DFT results

Within r²SCAN, an O atom (bonded to 2 In and 2 Zn; 3.94 Å from the defect) at an O vacancy (charge +2; the missing O was bonded to 1 In, 1 Ga and 1 Zn; nearest metals Ga at 2.1 Å, In at 2.4 Å, Zn at 2.4 Å, Zn at 2.8 Å and In at 3.2 Å) in reduced-density amorphous InGaZnO4 (ρ = 5.24 g cm⁻³) (remark: such values missed their lab check; a learned potential made the glass; the sign means little, as η is near 1) is found to have a nuclear quadrupole coupling constant C_Q of ¹⁷O of -2.45 MHz and a quadrupole asymmetry parameter η of 0.99.